Simulation summary

Ti₃SiO [Cmcm]; PBEsol (remark: without LO-TO splitting); highest Γ-point phonon frequency: 527 1/cm
Cs₂SrMnBr₆ [P3̄m1]; WC; net spin moment: 0.5 μB per atom
Hf₃Zr₄N₇ [R3], C dopant on a N site (C_N) (site 2 of 3), 1 in 14; PBEsol; mean density of states in a window of roughly ±0.4 eV centred on E_F: 0.318 states/eV per atom
rutile iridium oxide, (100) surface, 11.2 Å film; r²SCAN (remark: doubtful: the cells may differ in a second way, such as a distortion that only some of them made, so their differences needn't come from the stated change); mean density of states in a window of roughly ±0.2 eV centred on E_F: 0.781 states/eV per atom